First-principles data

| crystal | symmetry | theory | remark | result |
|---|---|---|---|---|
| K2AgAuCl6 | C2/m | HSE06 | - | theoretical band gap 0.97 eV |
| Ti₃Cu₄Ga₄ | Immm, no. 71 | r2SCAN | metallic, and in good metals electrons carry most of the heat | K/μ 1.71; longitudinal sound velocity vL 5.74 km/s; shear-wave speed cs 3.29 km/s; vm 3.65 km/s; θD 449 K; theoretical minimum κL 1.2 W/m-K |
| Ca₂Ru₂GeSi | P4mm, no. 99 | r2SCAN | - | quadrupole asymmetry parameter for silicon 0.00 |
| Ta₆C₅ | C2/m, no. 12 | r2SCAN | - | incompressibility 286 GPa |
| Co3(N2H4)2(N3)6 | P21/c | r2SCAN | - | mean Bader charge on cobalt atoms 1.35 e; mean Bader charge on nitrogen atoms -0.34 e; mean Bader charge on hydrogen atoms 0.44 e |
| Pu₂HCl₃ | C2/m, no. 12 | r2SCAN+U | - | mean Bader charge on plutonium atoms 1.50 e; mean Bader charge on hydrogen atoms -0.72 e; mean Bader charge on chlorine atoms -0.76 e |
| FeSb₂ | I4/mcm, no. 140 | r2SCAN | - | reflectivity (450 nm) 61 %; reflectivity (550 nm) 62 %; reflectivity (633 nm) 65 %; reflectivity (650 nm) 65 % |
| Zr₄InC₂Te | P-6m2, no. 187 | r2SCAN | - | free-carrier plasma frequency 3.02 eV; root-mean-square Fermi velocity 5.70 ×10⁵ m/s; figure of merit ρ0λ 31.5 ×10⁻¹⁶ Ω m²; ħω_p,min 1.79 eV; ħω_p (max) 3.48 eV; ρλ product along the best axis 24.0 ×10⁻¹⁶ Ω m² |
| Fr₃RbS₂ | P-4m2, no. 115 | r2SCAN+rVV10 | - | average QTAIM atomic volume of Fr 44.2 Å^3; average QTAIM atomic volume of Rb 31.1 Å^3; average QTAIM atomic volume of S 43.3 Å^3 |
| La₄IrPtI₂ | P2/m, no. 10 | r2SCAN+rVV10 | - | resistivity × MFP, worst axis 103 ×10⁻¹⁶ Ω m² |
| CsTl2AsO4 | Imm2 | HSE06 | - | theoretical smallest direct gap 3.71 eV; theoretical Eg^SOC 3.61 eV; theoretical smallest direct gap including spin–orbit coupling (SOC) 3.61 eV |
| Mg6In5Ga | Cmmm | r2SCAN | - | 400–700 nm absorption cross section per volume of a sphere in water in the small-particle limit 6.1 μm²/μm³; 700–1350 nm absorption cross section per volume of a sphere in water in the small-particle limit 3.0 μm²/μm³ |